| Crystal | Symmetry | Method | d(log moment)/d(log volume) | Bulk modulus −V(∂P/∂V) [GPa] |
|---|---|---|---|---|
| Ni-Ir compound Ni2Ir | Cmcm, no. 63 | r2SCAN meta-GGA | 5.51 | 231 |
| ZrTaMn | Imma | r2SCAN meta-GGA | 1.92 | 120 |